Computed values

Compound, Symmetry, Method, Lowest optical phonon at the zone centre (negative if imaginary) [cm⁻¹]
ZnSb₂O₆, P3̄1m, PET-OMat-S (machine-learned potential), 113.1